First-principles data

[DFT (LDA)] Rb2Hg2TeSe (C2/m) (remark: doubtful: it includes the strain energy of another functional's geometry): formation energy = -0.52 eV atom⁻¹
[OFR2] V3Pd4 (P6/mmm): cell volume per atom = 13.9 Å³/atom
[PET-OMAD-S (machine-learned potential)] NaIrS2 (R-3m): lowest optical phonon frequency at Γ (imaginary shown as negative) = 123.0 cm⁻¹, average lattice thermal conductivity at room temperature = 11.77 W m-1 K-1, lattice thermal conductivity perpendicular to the c axis at room temperature = 16.98 W m-1 K-1, c-axis component of the lattice thermal conductivity tensor at room temperature = 1.350 W m-1 K-1, mean κ_lat of the monoisotopic crystal at room temperature = 11.83 W m-1 K-1
[r²SCAN+SOC] HfTaGe4 (C2/m): formation energy = -0.18 eV atom⁻¹
[PET-OMat-S+D3(BJ) (machine-learned potential)] CsBaP (P4/nmm): formation energy = -0.68 eV atom⁻¹
[DFT-PBEsol] ordered Mg0.6Hg0.4Te (R3m), at p = 2 GPa (remark: without LO-TO splitting): highest phonon wavenumber at q = 0 (without LO–TO splitting) = 282 cm⁻¹
[rev-vdW-DF2] AsSb3Se4Te2 (Pm): formation energy = -0.15 eV atom⁻¹
[DFT-r2SCAN] Ga7P3As4 (R3m): directionally averaged hole effective mass (harmonic mean) = 0.194 m0